DFT results

Crystal  Symmetry  System  Functional  Result
trigonal TaNbVN<sub>3</sub>  No. 143  -  PBEsol+DMFT  maximum dynamically screened moment of a d shell in the paramagnetic state 0.163 μ_B; maximum short-time (τ = 0) d-shell moment 1.706 μ_B; mass enhancement m*/m 1.212
monoclinic Tl<sub>3</sub>TeBr  No. 12  +3% (100) biaxial strain, out-of-plane dimension fixed  DFT (PBEsol)  energy difference ΔE with respect to the unstrained lattice 8.233 meV atom⁻¹; average in-plane stress (σ<sub>xx</sub> + σ<sub>yy</sub>)/2 (tensile > 0) 1.163 GPa